Computed values

formula & system & functional & remark & log10 k (k in s⁻¹, reaction from the adsorbed state, 25 °C) & log10 k (k in s⁻¹, reaction from the adsorbed state, 250 °C) & log10 k (k in s⁻¹, reaction from the adsorbed state, 600 °C) \\
\hline
NH2-terminated α-cristobalite SiO2(101) at 4.9 NH2 nm⁻² & etch step (*O)3Si(NH2) + HCl(g) → (*O)2SiCl(NH2) + *OH (HCl breaking the Si-O back bond), 1.63 nm² surface cell & transition-state theory on r2SCAN+rVV10 & this method missed its lab check on barriers; a higher saddle may lie on the way; a proton is already shared or passed in the adsorbed state; the surface is metastable, as it has a lower form & -19.2 & -5.5 & 1.8 \\